First-principles data

Task: estimate the GGA-PBEsol result for NaLiPbGeCl6 in R3, rhombohedral.
Answer: mean clamped-ion dielectric constant 3.900, direction-averaged n(0) 1.975 and optical birefringence (extraordinary minus ordinary) 0.001

Task: estimate the GGA-PBEsol result for NaRhSe2 in R-3m (remark: doubtful).
Answer: mean clamped-ion dielectric constant 14.98 and direction-averaged n(0) 3.870

Q: What does GGA-PBEsol give for IrSbP in P21/c, monoclinic (remark: doubtful)?
A: The mean clamped-ion dielectric constant is 19.15 and the direction-averaged n(0) is 4.376.

Task: estimate the GGA-PBEsol result for CsCuZnSe2 in Cmme, orthorhombic.
Answer: mean clamped-ion dielectric constant 5.889 and direction-averaged n(0) 2.427

Task: estimate the GGA-PBEsol result for ordered Zr0.75Ti0.25O2 in Immm, orthorhombic.
Answer: mean clamped-ion dielectric constant 5.764 and direction-averaged n(0) 2.401

Task: estimate the PBEsol+D4 result for Ba3SiS3O2 in Cmm2.
Answer: mean clamped-ion dielectric constant 4.564 and direction-averaged n(0) 2.136

Task: estimate the GGA-PBEsol result for Sn4SeSTe2 in Pm, monoclinic (remark: doubtful).
Answer: mean clamped-ion dielectric constant 28.41 and direction-averaged n(0) 5.330

Task: estimate the AM05 result for Pb2SiGeO6 in Fm-3m, cubic (remark: doubtful).
Answer: mean clamped-ion dielectric constant 6.303 and direction-averaged n(0) 2.511

Q: What does GGA-PBEsol give for MgAg2I4 in I-42m?
A: The mean clamped-ion dielectric constant is 4.546, the direction-averaged n(0) is 2.132 and the optical birefringence (extraordinary minus ordinary) is -0.021.

Q: What does GGA-PBEsol give for Hg8N4ICl3 in P-3m1?
A: The mean clamped-ion dielectric constant is 5.145 and the direction-averaged n(0) is 2.268.

Task: estimate the GGA-PBEsol result for Zr2TiSiO8 in Pm, monoclinic.
Answer: mean clamped-ion dielectric constant 4.837 and direction-averaged n(0) 2.199

Q: What does GGA-PBEsol give for YSc2InN4 in Imma (remark: doubtful)?
A: The mean clamped-ion dielectric constant is 10.28 and the direction-averaged n(0) is 3.205.